First-principles data

Calculations on an isolated pair of neutral He and Bi atoms (lowest electronic state found, relative to the separate atoms) with scalar-relativistic r2SCAN (remark: not checked against measurements; lacks spin-orbit coupling, which matters here) yield an interatomic potential energy U(r) at r = 0.6 Å of 176.6 eV, an interatomic potential energy U(r) at r = 0.7 Å of 109.8 eV, an interatomic potential energy U(r) at r = 0.8 Å of 70.23 eV, an interatomic potential energy U(r) at r = 0.9 Å of 45.45 eV, an interatomic potential energy U(r) at r = 1 Å of 29.70 eV and an interatomic potential energy U(r) at r = 1.1 Å of 19.65 eV. Calculations on an F atom (in FN; bonded to N) of reacted NF3 (split into FN (on Ir) and 2 × F (on Ir)) on clean Ir(111) surface (areal coverage of 0.98 per square nanometer) with PBEsol ΔSCF on r2SCAN+rVV10 geometries (remark: its lab check passed, but had no case like this; other products may be lower) yield a binding energy of the F 1s photoemission line (zero at the Fermi level, calibrated using one measured line) of 684.14 eV.